Calculated properties

## CdAg₂SiTeSe₃ in Cm, #8, Zn dopant on a Si site
the study of a defect (r²SCAN+rVV10, against HSE06's band edges) results
defect formation enthalpy at mid-gap EF under the growth conditions most favourable to the defect: 1.00 eV

## Cu9SbAs2S12 in I-42m, (106) surface
DFT-r2SCAN results
surface formation energy: 0.33 J/m2

## Ag2Ga2Te3S in C2
r²SCAN+rVV10 results
average volume per atom: 27.6 Å³/atom

## Si₂Se in Cmcm, #63, P interstitial
r²SCAN+rVV10, against HSE06's band edges results
donor ionization energy ΔED from the conduction band edge: 0.45 eV
energy of the defect's acceptor level (E_VBM = 0): 0.31 eV
distance of the deepest charge transition level from the closer band edge: 0.19 eV